Calculated properties

Crystal	Space group	System	Method	Result
Heusler TiCo2Sn	-	-	PBEsol+DMFT	largest long-lived d-shell local moment in the paramagnetic state 0.564 μB; highest instantaneous on-site magnetic moment of the d electrons 1.593 μB; quasiparticle mass enhancement factor m*/mb 2.079
cubic MnGa	No. 198	-	PBEsol+DMFT	largest long-lived d-shell local moment in the paramagnetic state 2.911 μB; highest instantaneous on-site magnetic moment of the d electrons 3.229 μB
monoclinic TaNbVSi6	No. 3	-	PBEsol+DMFT	largest long-lived d-shell local moment in the paramagnetic state 0.222 μB; highest instantaneous on-site magnetic moment of the d electrons 1.845 μB; quasiparticle mass enhancement factor m*/mb 1.114
rhombohedral PdSnS2	No. 166	constrained to the PdSnSe2 lattice	PBEsol+DMFT	largest long-lived d-shell local moment in the paramagnetic state 0.208 μB; highest instantaneous on-site magnetic moment of the d electrons 0.919 μB; quasiparticle mass enhancement factor m*/mb 1.244